Computed values

Compound & Theory & Remark & Thermochemical reaction threshold ΔE(0 K) [eV] \\
\hline
gas-phase dissociative ionization e⁻ + SnMe3(iPr) → SnMe3 + iPr⁺ + 2 e⁻ & PBE0-D3(BJ)//ωB97X-D3(BJ) & not checked against measurements & 9.88 \\
reaction Sn(GeH₃)Cl₃(g) + e⁻ → SnCl₃⁻(g) + GeH₃(g) & ωB97M-V//ωB97X-D3(BJ) & not checked against measurements & -1.47 \\